First-principles data

When an O atom (bonded to 1 Ga and 2 Zn at 1.84 to 2.00 Å) in a-InGaZnO<sub>4</sub> at a low density of 4.75 g/cm³ (sample 8, generated by quenching, no defect introduced) is calculated with HSE06 on r2SCAN geometries (remark: such values missed their lab check; a learned potential made the glass), the oxygen-17 quadrupolar coupling C_Q is 4.83 MHz.
When an O atom (bonded to 3 Ga at 1.86 to 1.93 Å) in a-In–Ga–Zn–O with cation ratio In:Ga:Zn = 3:1:2 (sample 3, generated by quenching, no defect introduced) is calculated with r²SCAN (remark: such values missed their lab check; a learned potential made the glass), the oxygen-17 quadrupolar coupling C_Q is 6.15 MHz and the asymmetry η<sub>Q</sub> of the quadrupole coupling tensor is 0.23.